Calculated properties

crystal, symmetry, system, functional, remark, substitution energy [eV]
Sc3InAl3N7, Cm, "Zr substituting for Sc (site 3 of 3), 1 in 9", HSE06 hybrid DFT, doubtful: it includes the strain energy of another functional's geometry, 1.60